Calculations on SrNi2Ge2 (strontium nickel germanide) in I4/mmm with r2SCAN yield a volume of 17.8 Å³ per atom.
With G0W0@r2SCAN, we obtain for Ba2ScPaO6 (barium scandium protactinium oxide) in Fm-3m (start: r²SCAN) a G0W0-corrected r2SCAN minimum direct band gap of 6.43 eV and an offset of the smallest direct gap above the band gap in G0W0 starting from r2SCAN of 0.21 eV.
With r2SCAN, we obtain for ErScO3 in Pnma (remark: 4f moments left out) a magnetization M of 0.00 μB per atom.
With r2SCAN+rVV10, we obtain for LiCrSn2Se6 (lithium chromium tin selenide) in C2/m an electron DOS mass of 1.24 mₑ, a smallest principal value of the conduction-band effective mass tensor of 0.46 mₑ, an electron effective mass in the heaviest direction of 2.59 mₑ, an energy separation to the next conduction band at the CBM of 0.29 eV, a density of states effective mass of holes mdh of 1.45 mₑ and a mh* along the lightest direction of 0.39 mₑ.
Calculations on SrCa(O2)2 in P2/c with HSE06 yield a low-frequency dielectric constant of 8.6.
Calculations on BeTh(BO3)2 in C2/c with HSE06 yield a calculated band gap of 7.13 eV.
Calculations on tetragonal LiInO2 with HSE06 yield a volume of 10.9 Å³ per atom.
Calculations on Li3AlW2O9 (lithium aluminum tungsten oxide) in P3c1 with r2SCAN, of the electrons alone, at long wavelengths yield a refractive index n of 2.179 and an optical birefringence of 0.007.
With r2SCAN, we obtain for TlAlTiO4 (thallium aluminum titanium oxide) in Imm2 a D_calc of 4.78 g/cc, an energy relative to competing phases of 48 meV/atom and an atomisation energy per atom of 5.84 eV/atom.
With r2SCAN, we obtain for Pb2PoSe in R-3m a volume of 33.1 Å³ per atom.
With r2SCAN, we obtain for LiAgAs2Te4 in C2/m an electronic contribution to the dielectric constant of 22.86.
With r2SCAN, we obtain for Li2CuSb (lithium copper antimonide) in F-43m a low-frequency dielectric constant of 22.1.